Calculated properties

[r²SCAN] Mg5S2Se3TeZn (space group Pm): electron band mass = 0.23 m_e
[GGA-PBE] beta-lithium sulfate (space group P2_1/c): electron band mass = 0.64 m_e
[GGA-PBE] CdCO3 (space group Pnma): electron band mass = 0.59 m_e
[MS2] CdI4Rb2 (space group I4/mmm): electron band mass = 0.51 m_e
[r2SCAN+rVV10] rhombohedral chromium(III) chloride: electron band mass = 2.83 m_e
[GGA-PBE] AlO6ScY2 (space group R-3): electron band mass = 0.87 m_e
[r2SCAN+D3(BJ)] 1T-tin diselenide, 2D sheet, 2L: electron band mass = 0.31 m_e
[r2SCAN+D3(BJ)] BiSb5Te9 (space group Cm) (remark: doubtful): electron band mass = 0.12 m_e
[GLLB-SC] OsP8Ru3 (space group C2/m): electron band mass = 0.62 m_e
[r²SCAN] Y4CaCdSe8 (space group F-43m): electron band mass = 0.32 m_e
[GGA-PBE] Sn3GeS6Se2 (space group C2/m): electron band mass = 0.48 m_e
[GGA-PBE] Hf3S6Se5Sn3Te (space group P31m): electron band mass = 0.52 m_e
[GGA-PBEsol] AlCs2GaS4 (space group C2): electron band mass = 0.36 m_e
[GGA-PBEsol] AlAs5Ga4 (space group I-4): electron band mass = 0.04 m_e
[PBEsol+D3] Br6CdCs2Hg (space group P-3m1): electron band mass = 0.42 m_e
[GGA-PBEsol] t-zirconia: electron band mass = 0.76 m_e
[rev-vdW-DF2] Hf2Sn2S3Se5 (space group Cm): electron band mass = 0.76 m_e
[PBEsol+D3(BJ)] GeIn2O7Si (space group Cm): electron band mass = 0.29 m_e
[GGA-PBE] GeMg2N4Sn (space group Pc): electron band mass = 0.19 m_e
[LDA] Sc2AlN3 (space group Cmcm) (remark: doubtful: the gap is so narrow that the bands may be inverted): electron band mass = 0.22 m_e
[GLLB-SC] beta-gallium(II) sulfide (space group P6_3/mmc), 2D sheet, 3L: electron band mass = 0.53 m_e
[LDA] 3R-molybdenum disulfide (space group R3m), 2D sheet, 2L (remark: doubtful): electron band mass = 0.74 m_e
[GGA-PBE] Ga3Al2PAs4 (space group R3m): electron band mass = 0.06 m_e
[PBE+D3(BJ)] S5Se3Sn4 (space group Pm) (remark: doubtful): electron band mass = 0.31 m_e